Relaxed structures from a DFT study of one impact of a neutral 25 eV Ar atom on fluorinated monoclinic HfO2(-111), with 18.3 F per nm², after 2.3 exchanges per nm² of O for 2 F; incident along the normal, on a line that passes 1.32 Å from F 1.0 Å above the top and 0.56 Å from Hf 0.5 Å below the top

They can include metastable forms, forms that only their symmetry keeps from distorting, and reference structures, such as a clean host or a free molecule. Many lattices were held, and may come from another functional. Learned potentials proposed many of the starting structures, and made any amorphous part.

A slab (54 F, 36 Hf and 45 O atoms), relaxed in r2SCAN with the first 45 atoms held:
135
Lattice="11.8704 0 0 -4.9449 11.0328 0 0 0 27.4" pbc="T T F"
F 9.338 1.95 2.002
F 3.736 5.632 2
F -1.868 9.308 2
F 6.496 1.331 2.55
F 0.893 5.012 2.549
F 7.156 8.689 2.55
F 2.478 2.904 2.79
F 8.741 6.584 2.793
F 3.136 10.257 2.793
F -0.059 2.375 2.91
F 6.208 6.051 2.912
F 0.603 9.726 2.913
F 7.902 3.656 3.112
F 2.297 7.333 3.113
F -3.308 11.009 3.113
F 10.588 0.273 3.436
F 4.982 3.952 3.436
F -0.624 7.63 3.437
O 4.238 0.622 3.831
Hf 9.644 2.478 3.787
O -1.368 4.301 3.831
Hf 4.039 6.155 3.787
O 4.898 7.978 3.832
Hf -1.566 9.832 3.787
Hf 6.326 0.195 4.047
Hf 0.721 3.875 4.045
Hf 6.986 7.552 4.046
Hf 3.796 2.488 4.232
Hf -1.809 6.166 4.234
Hf 4.457 9.844 4.234
F 8.348 0.873 4.5
F 2.743 4.551 4.499
F -2.862 8.229 4.502
Hf 0.484 0.349 4.714
Hf 6.749 4.027 4.713
Hf 1.143 7.705 4.713
F 1.806 2.053 4.871
O 5.873 2.157 4.941
F 8.072 5.729 4.874
O 0.267 5.835 4.941
F 2.467 9.407 4.875
O 6.533 9.512 4.942
O -0.677 2.062 5.205
O 5.588 5.74 5.205
O -0.017 9.419 5.206
O -2.71 10.573 5.434
O 8.492 3.215 5.452
O 2.895 6.901 5.468
O 3.819 2.89 6.185
O -1.8 6.572 6.176
O 4.45 10.251 6.191
O 6.617 0.169 6.51
O 1.005 3.862 6.502
O 7.256 7.553 6.511
O 0.216 0.27 6.81
O 6.475 3.923 6.823
O 0.862 7.609 6.807
Hf -0.101 5.626 7.043
Hf 5.531 1.94 7.062
Hf 6.138 9.336 7.089
O 4.225 0.409 7.26
O -1.393 4.078 7.257
Hf 5.971 5.967 7.344
O 4.871 7.764 7.296
Hf -0.292 2.297 7.356
Hf 0.363 9.637 7.369
Hf 8.527 3.459 7.503
Hf 2.926 7.165 7.516
O -1.584 9.006 7.541
Hf -2.666 10.837 7.458
O 9.631 1.66 7.571
O 4.037 5.345 7.573
Hf -2.896 7.481 7.748
Hf 8.335 0.091 7.789
Hf 2.741 3.806 7.765
O 1.823 1.824 8.032
O 8.045 5.516 8.026
O 2.42 9.16 8.106
O 7.234 1.908 8.345
O 1.63 5.613 8.264
O -3.987 9.322 8.295
F 4.48 2.82 8.593
F -1.228 6.431 8.571
O 5.106 10.197 8.668
O -0.211 2.614 9.391
O 6.01 6.245 9.401
O 0.37 9.978 9.401
O -2.296 10.919 9.532
O 8.913 3.659 9.572
O 3.294 7.211 9.679
O 2.291 3.74 9.792
O -3.326 7.432 9.806
F 0.752 7.412 9.781
O 3.054 10.972 9.938
F 0.103 0.087 10.081
Hf 1.646 1.782 10.137
Hf 7.866 5.476 10.15
Hf 1.97 8.992 10.24
F 6.544 3.795 10.383
F -0.026 4.996 10.388
Hf 1.898 5.665 10.487
Hf -3.47 9.367 10.47
F 5.713 1.27 10.553
F 6.232 8.757 10.581
Hf 5.018 10.681 10.614
Hf 7.636 2.015 10.678
O 9.74 1.569 10.922
Hf -1.394 3.503 10.944
F 3.499 1.903 10.999
Hf 4.954 7.009 11.023
Hf -0.71 10.97 11.097
F -2.245 5.475 11.179
F -1.567 9.042 11.153
F 3.85 5.35 11.323
F 3.902 9.072 11.343
O 1.9 0.153 11.71
F 6.801 6.171 11.74
F 0.532 2.443 11.787
F 2.007 7.349 11.762
F 1.035 9.858 11.774
F 8.509 3.455 11.951
F 1.524 4.757 12.338
F 7.464 1.125 12.353
F -3.949 9.039 12.452
F 5.975 10.652 12.496
F -0.907 3.971 12.889
F 4.917 7.345 12.889
F 4.219 0.086 12.988
Hf -4.041 11.029 13.418
F 2.064 1.68 13.87
Hf 0.905 3.42 13.911
F -0.261 1.532 14.092
F 2.463 4.149 14.677
F -3.468 10.078 14.921
F -0.061 3.859 15.452

A slab after an impact (54 F, 36 Hf and 45 O atoms), relaxed in r2SCAN with the first 45 atoms held:
135
Lattice="11.8704 0 0 -4.9449 11.0328 0 0 0 27.4" pbc="T T F"
F 9.338 1.95 2.002
F 3.736 5.632 2
F -1.868 9.308 2
F 6.496 1.331 2.55
F 0.893 5.012 2.549
F 7.156 8.689 2.55
F 2.478 2.904 2.79
F 8.741 6.584 2.793
F 3.136 10.257 2.793
F -0.059 2.375 2.91
F 6.208 6.051 2.912
F 0.603 9.726 2.913
F 7.902 3.656 3.112
F 2.297 7.333 3.113
F -3.308 11.009 3.113
F 10.588 0.273 3.436
F 4.982 3.952 3.436
F -0.624 7.63 3.437
O 4.238 0.622 3.831
Hf 9.644 2.478 3.787
O -1.368 4.301 3.831
Hf 4.039 6.155 3.787
O 4.898 7.978 3.832
Hf -1.566 9.832 3.787
Hf 6.326 0.195 4.047
Hf 0.721 3.875 4.045
Hf 6.986 7.552 4.046
Hf 3.796 2.488 4.232
Hf -1.809 6.166 4.234
Hf 4.457 9.844 4.234
F 8.348 0.873 4.5
F 2.743 4.551 4.499
F -2.862 8.229 4.502
Hf 0.484 0.349 4.714
Hf 6.749 4.027 4.713
Hf 1.143 7.705 4.713
F 1.806 2.053 4.871
O 5.873 2.157 4.941
F 8.072 5.729 4.874
O 0.267 5.835 4.941
F 2.467 9.407 4.875
O 6.533 9.512 4.942
O -0.677 2.062 5.205
O 5.588 5.74 5.205
O -0.017 9.419 5.206
O -2.706 10.572 5.438
O 8.49 3.216 5.46
O 2.894 6.899 5.462
O 3.816 2.886 6.19
O -1.794 6.575 6.177
O 4.455 10.257 6.184
O 6.619 0.179 6.511
O 1.01 3.861 6.512
O 7.261 7.552 6.513
O 0.221 0.272 6.81
O 6.474 3.924 6.823
O 0.862 7.604 6.805
Hf -0.1 5.622 7.042
Hf 5.532 1.946 7.065
Hf 6.143 9.333 7.084
O -1.397 4.079 7.246
O 4.226 0.412 7.262
Hf 5.969 5.967 7.342
O 4.872 7.757 7.28
Hf -0.292 2.301 7.368
Hf 0.369 9.639 7.361
Hf 8.529 3.466 7.513
Hf 2.928 7.164 7.506
O -1.575 9.008 7.55
Hf -2.663 10.84 7.462
O 9.633 1.665 7.587
O 4.03 5.34 7.572
Hf 8.338 0.092 7.785
Hf 2.737 3.797 7.788
Hf -2.888 7.482 7.751
O 8.039 5.524 8.022
O 1.815 1.819 8.054
O 2.422 9.158 8.084
O 1.623 5.612 8.279
O -3.975 9.318 8.295
O 7.239 1.924 8.357
F 4.485 2.826 8.603
F -1.221 6.405 8.581
O 5.092 10.165 8.646
O -0.212 2.681 9.389
O 6.003 6.231 9.406
O 0.391 9.993 9.388
O -2.293 10.921 9.548
O 8.909 3.709 9.603
O 3.299 7.213 9.66
O 2.281 3.75 9.819
O -3.292 7.429 9.809
F 0.755 7.422 9.779
F 0.093 0.123 9.94
O 3.049 10.957 9.924
Hf 1.614 1.75 10.163
Hf 7.869 5.521 10.151
Hf 1.992 9.001 10.227
F 5.72 1.299 10.549
Hf 1.915 5.685 10.466
Hf -3.468 9.404 10.474
F 6.593 3.817 10.559
F -0.02 5.036 10.564
F 6.267 8.766 10.57
Hf 5.037 10.687 10.589
Hf 7.649 2.005 10.698
O 9.752 1.577 10.81
F 3.461 1.867 10.988
Hf -1.411 3.51 10.973
Hf 4.958 7.032 11.028
Hf -0.678 10.967 11.067
F -1.555 9.06 11.154
F -2.316 5.432 11.335
F 3.85 5.369 11.317
F 3.928 9.061 11.321
F 6.802 6.228 11.741
O 1.737 0.085 11.757
F 0.556 2.547 11.761
F 2.034 7.366 11.751
F 1.035 9.837 11.766
F 8.599 3.312 12.048
F 7.516 1.027 12.329
F 6.004 10.673 12.37
F 1.597 4.904 12.483
F -3.876 8.784 12.457
F 4.295 0.203 12.928
F 4.896 7.335 12.897
F -0.9 3.843 13.016
Hf -4.023 10.512 13.618
F 2.802 2.819 13.702
Hf 1.024 3.439 13.767
F 0.487 1.475 14.116
F -2.511 10.255 14.692
F 6.562 9.828 14.832
F 0.817 4.24 15.444

A slab after an impact (54 F, 36 Hf and 45 O atoms), relaxed in r2SCAN with the first 45 atoms held:
135
Lattice="11.8704 0 0 -4.9449 11.0328 0 0 0 27.4" pbc="T T F"
F 9.338 1.95 2.002
F 3.736 5.632 2
F -1.868 9.308 2
F 6.496 1.331 2.55
F 0.893 5.012 2.549
F 7.156 8.689 2.55
F 2.478 2.904 2.79
F 8.741 6.584 2.793
F 3.136 10.257 2.793
F -0.059 2.375 2.91
F 6.208 6.051 2.912
F 0.603 9.726 2.913
F 7.902 3.656 3.112
F 2.297 7.333 3.113
F -3.308 11.009 3.113
F 10.588 0.273 3.436
F 4.982 3.952 3.436
F -0.624 7.63 3.437
O 4.238 0.622 3.831
Hf 9.644 2.478 3.787
O -1.368 4.301 3.831
Hf 4.039 6.155 3.787
O 4.898 7.978 3.832
Hf -1.566 9.832 3.787
Hf 6.326 0.195 4.047
Hf 0.721 3.875 4.045
Hf 6.986 7.552 4.046
Hf 3.796 2.488 4.232
Hf -1.809 6.166 4.234
Hf 4.457 9.844 4.234
F 8.348 0.873 4.5
F 2.743 4.551 4.499
F -2.862 8.229 4.502
Hf 0.484 0.349 4.714
Hf 6.749 4.027 4.713
Hf 1.143 7.705 4.713
F 1.806 2.053 4.871
O 5.873 2.157 4.941
F 8.072 5.729 4.874
O 0.267 5.835 4.941
F 2.467 9.407 4.875
O 6.533 9.512 4.942
O -0.677 2.062 5.205
O 5.588 5.74 5.205
O -0.017 9.419 5.206
O -2.706 10.574 5.443
O 8.49 3.213 5.45
O 2.893 6.898 5.463
O 3.814 2.888 6.189
O -1.792 6.579 6.178
O 4.456 10.258 6.185
O 6.616 0.173 6.506
O 1.011 3.861 6.51
O 7.264 7.56 6.522
O 0.22 0.274 6.808
O 6.473 3.925 6.821
O 0.866 7.605 6.808
Hf -0.099 5.624 7.043
Hf 5.53 1.943 7.06
Hf 6.143 9.339 7.09
O -1.394 4.079 7.241
O 4.227 0.409 7.263
Hf 5.972 5.971 7.341
O 4.87 7.762 7.275
Hf -0.29 2.3 7.363
Hf 0.368 9.637 7.365
Hf 8.528 3.466 7.497
Hf 2.931 7.162 7.508
Hf -2.662 10.845 7.468
O 9.636 1.663 7.584
O 4.036 5.34 7.577
O -1.575 9.012 7.565
Hf 8.337 0.093 7.783
Hf 2.739 3.796 7.785
Hf -2.889 7.485 7.759
O 8.042 5.52 8.015
O 1.81 1.823 8.058
O 2.429 9.162 8.092
O 7.237 1.918 8.333
O 1.629 5.607 8.281
O -3.971 9.333 8.302
F 4.47 2.807 8.599
F -1.218 6.405 8.583
O 5.087 10.173 8.654
O -0.22 2.673 9.396
O 6.018 6.274 9.393
O 0.39 9.977 9.395
O 8.912 3.683 9.564
O -2.279 10.948 9.564
O 3.307 7.215 9.66
O 2.298 3.739 9.822
O -3.314 7.432 9.802
F 0.768 7.417 9.781
F 0.084 0.15 9.943
O 3.052 10.989 9.938
Hf 7.87 5.501 10.143
Hf 1.626 1.754 10.175
Hf 1.996 9 10.224
F 6.536 3.817 10.36
F 5.678 1.307 10.484
Hf 1.935 5.683 10.474
Hf -3.47 9.406 10.48
F 0.019 5.022 10.552
F 6.272 8.785 10.568
Hf 5.039 10.716 10.598
Hf 7.617 2.04 10.658
O 9.718 1.6 10.923
Hf -1.411 3.522 10.935
Hf 4.974 7.045 11.018
F 3.419 1.859 11.131
F -1.552 9.057 11.144
Hf -0.67 10.968 11.082
F -2.236 5.481 11.186
F 3.867 5.381 11.324
F 3.938 9.071 11.3
F 6.797 6.175 11.736
O 1.696 0.056 11.767
F 0.579 2.544 11.773
F 2.044 7.373 11.751
F 1.07 9.875 11.763
F 8.492 3.483 11.939
F 7.365 1.196 12.34
F 5.987 10.65 12.387
F 1.592 4.903 12.487
F -3.874 8.753 12.462
F 4.939 7.364 12.886
F 4.269 0.135 12.95
F -0.932 3.843 12.951
Hf -4.033 10.478 13.63
Hf 0.999 3.435 13.772
F 2.806 2.921 13.895
F 0.523 1.461 14.107
F -2.515 10.202 14.69
F 6.533 9.845 14.853
F 0.625 4.225 15.425
